r2SCAN0 predicts that ordered LiTa0.5Nb0.5O3 (space group R3, No. 146) (remark: doubtful: it includes the strain energy of another functional's geometry) has a mixing enthalpy with respect to R3c LiNbO3 and R3c LiTaO3 of 2.028 meV per atom.
GGA-PBEsol predicts that Li4Ta3NbO12 (space group R3) has a mixing enthalpy with respect to R3c LiNbO3 and R3c LiTaO3 of 1.197 meV per atom.